Computed values

Formula	Space group	Method	Remark	Calculated energy gap [eV]
TiVMoSe5	P-3	r2SCAN+rVV10	-	0.00
AuInGa2O6	Cm	r²SCAN	-	0.77
LiAg<sub>3</sub>Hg<sub>2</sub>Ge<sub>2</sub>Te<sub>8</sub>	P-4	r2SCAN+rVV10	without spin-orbit coupling	0.07
K<sub>2</sub>Ba<sub>3</sub>Ta<sub>2</sub>Re<sub>2</sub>O<sub>13</sub>	Cmcm	HSE06	-	1.46